First-principles data

According to r²SCAN, Co3Ge4 (No. 12) has a density of electronic states g(E) within roughly 0.4 eV on either side of the Fermi level of 0.775 states/eV per atom.

At the HSE level, tungsten substituting for silicon in β-YPS (No. 12) (sublattice concentration 1/6) shows a substitutional energy of 5.4 eV.